Compound & Symmetry & Case & Functional & Remark & Result \\
\hline
beta-Si$_{3}$N$_{4}$ & P6$_{3}$/m, hexagonal & gold at the silicon position (Au$_\text{Si}$), net spin 1 μB at charge -2 and 0 μB at charge -3 & DFT-r2SCAN & such barriers missed their lab check, and real ones can be far lower & classical capture barrier from the configuration-coordinate curves (electron capture at charge -2) 1.22 eV; Marcus capture barrier (electron capture at charge -2) 0.47 eV; Marcus capture barrier (hole capture at charge -3) 0.88 eV \\
beta-Ga$_{2}$O$_{3}$ & - & nitrogen at the oxygen position (N$_\text{O}$), on the O site with 3 Ga neighbours at a mean 1.87 Å, net spin 1 μB at charge 0 and 0 μB at charge -1, in a metastable form at charge -1 & DFT-r2SCAN & the host also self-traps holes; from an extrapolated curve; such barriers missed their lab check, and real ones can be far lower & classical capture barrier from the configuration-coordinate curves (hole capture at charge -1) 0.39 eV \\
InGaZnO$_{4}$ & P2/m, monoclinic & gallium self-interstitial (Ga$_\text{i}$), with its cations ordered, net spin 0 μB at charge +3 and 1 μB at charge +2, in a metastable form at charge +3 & DFT-r2SCAN & the same atoms are lower as another defect; one charge is never the lowest (negative U); such barriers missed their lab check, and real ones can be far lower & classical capture barrier from the configuration-coordinate curves (hole capture at charge +2) 0.13 eV \\
zinc-blende InP & - & vacant phosphorus site (Va$_\text{P}$), net spin 1 μB at charge 0 and 0 μB at charge -1 & HISS & one charge is never the lowest (negative U); such barriers missed their lab check, and real ones can be far lower & classical capture barrier from the configuration-coordinate curves (electron capture at charge 0) 0.00 eV; Marcus capture barrier (electron capture at charge 0) 0.00 eV; Marcus capture barrier (hole capture at charge -1) 0.24 eV \\
4H-SiC & P6$_{3}$mc, hexagonal & sulfur at the carbon position (S$_\text{C}$), on the hexagonal site of C, net spin 0 μB at charge +2 and 1 μB at charge +1 & DFT-HSE06 & from an extrapolated curve; such barriers missed their lab check, and real ones can be far lower & classical capture barrier from the configuration-coordinate curves (electron capture at charge +2) 0.03 eV; Marcus capture barrier (electron capture at charge +2) 0.00 eV; Marcus capture barrier (hole capture at charge +1) 2.26 eV \\
HfO2 & Pca21 & vacancy of Hf, net spin 0 μB at charge 0 and 1 μB at charge -1 & HISS & the same atoms are lower as another defect; a lower electronic state was found; the carrier changes its orbital on the way; one vibration describes it poorly; from an extrapolated curve; such barriers missed their lab check, and real ones can be far lower & classical capture barrier from the configuration-coordinate curves (electron capture at charge 0) 0.01 eV \\
wurtzite GaN & - & lithium at the gallium position (Li$_\text{Ga}$), net spin 2 μB at charge 0 and 1 μB at charge -1 & HISS & from an extrapolated curve; such barriers missed their lab check, and real ones can be far lower & classical capture barrier from the configuration-coordinate curves (electron capture at charge 0) 1.26 eV; classical capture barrier from the configuration-coordinate curves (hole capture at charge -1) 0.03 eV \\
2H-AlN & - & carbon at the nitrogen position (C$_\text{N}$), net spin 1 μB at charge +4 and 0 μB at charge +3 & DFT-HSE06 & it has rearranged away from the named sites; one charge is never the lowest (negative U); an unsure charge correction; such barriers missed their lab check, and real ones can be far lower & classical capture barrier from the configuration-coordinate curves (hole capture at charge +3) 0.15 eV; Marcus capture barrier (hole capture at charge +3) 0.13 eV \\
monoclinic ZrO$_{2}$ & - & mercury at the zirconium position (Hg$_\text{Zr}$), net spin 0 μB at charge 0 and 1 μB at charge -1, in a metastable form at charge 0 & DFT-r2SCAN & a lower electronic state was found; one charge is never the lowest (negative U); such barriers missed their lab check, and real ones can be far lower & classical capture barrier from the configuration-coordinate curves (electron capture at charge 0) 1.76 eV \\
alpha-quartz SiO2 & P3221 & As on O's site, net spin 0 μB at charge +3 and 1 μB at charge +2 & DD-r²SCAN & it has rearranged away from the named sites; a lower electronic state was found; an unsure charge correction; one vibration describes it poorly; a lower state was found; such barriers missed their lab check, and real ones can be far lower & classical capture barrier from the configuration-coordinate curves (hole capture at charge +2) 0.22 eV; Marcus capture barrier (hole capture at charge +2) 0.04 eV \\
zinc-blende Si$_{0.5}$Ge$_{0.5}$ & - & technetium at the silicon position (Tc$_\text{Si}$), an ordered alloy, net spin 1 μB at charge 0 and 0 μB at charge -1 & HISS & from an extrapolated curve; such barriers missed their lab check, and real ones can be far lower & classical capture barrier from the configuration-coordinate curves (hole capture at charge -1) 2.06 eV \\
diamond-cubic Ge & - & defect pair of a bismuth substitutional and the vacancy (Bi$_\text{Ge}$–Va$_\text{Ge}$), net spin 1 μB at charge -2 and 0 μB at charge -3 & HISS & such barriers missed their lab check, and real ones can be far lower & classical capture barrier from the configuration-coordinate curves (electron capture at charge -2) 0.09 eV; Marcus capture barrier (electron capture at charge -2) 0.16 eV \\
cubic In$_{2}$O$_{3}$ & - & oxygen self-interstitial (O$_\text{i}$), net spin 1 μB at charge +1 and 0 μB at charge 0 & DD-r²SCAN & such barriers missed their lab check, and real ones can be far lower & classical capture barrier from the configuration-coordinate curves (electron capture at charge +1) 0.03 eV; Marcus capture barrier (electron capture at charge +1) 0.07 eV \\
zinc-blende GaP & F-43m & O on P's site, net spin 0 μB at charge +1 and 1 μB at charge 0 & DFT-r2SCAN & this level is far from its measurements; from an extrapolated curve; such barriers missed their lab check, and real ones can be far lower & classical capture barrier from the configuration-coordinate curves (hole capture at charge 0) 0.34 eV \\
diamond cubic Si & Fd$\bar{3}$m, cubic & hafnium at an interstitial site (Hf$_\text{i}$), net spin 2 μB at charge +2 and 3 μB at charge +1 & DD-r²SCAN & the spin is unsure; from an extrapolated curve; such barriers missed their lab check, and real ones can be far lower & classical capture barrier from the configuration-coordinate curves (hole capture at charge +1) 0.15 eV \\
wurtzite ZnO & - & silver at the zinc position (Ag$_\text{Zn}$), net spin 1 μB at charge 0 and 0 μB at charge -1 & DD-r²SCAN & from an extrapolated curve; such barriers missed their lab check, and real ones can be far lower & classical capture barrier from the configuration-coordinate curves (hole capture at charge -1) 0.24 eV \\
Si2N2O & Cmc21 & vacancy of Si, net spin 0 μB at charge -2 and 1 μB at charge -3, in a metastable form at charge -3 & HISS & a lower electronic state was found; the carrier changes its orbital on the way; one vibration describes it poorly; from an extrapolated curve; such barriers missed their lab check, and real ones can be far lower & classical capture barrier from the configuration-coordinate curves (electron capture at charge -2) 0.11 eV \\
ordered Hf$_{0.5}$Zr$_{0.5}$O$_{2}$ & Pc, monoclinic & platinum at the hafnium position (Pt$_\text{Hf}$), net spin 0 μB at charge 0 and 1 μB at charge -1 & DD-r²SCAN & the host also self-traps holes; such barriers missed their lab check, and real ones can be far lower & classical capture barrier from the configuration-coordinate curves (hole capture at charge -1) 0.88 eV; Marcus capture barrier (hole capture at charge -1) 0.27 eV \\
α-Al2O3 & R-3c & Se on O's site, net spin 1 μB at charge +1 and 0 μB at charge 0 & DFT-HSE06 & one charge is never the lowest (negative U); such barriers missed their lab check, and real ones can be far lower & classical capture barrier from the configuration-coordinate curves (hole capture at charge 0) 0.38 eV; Marcus capture barrier (hole capture at charge 0) 0.29 eV \\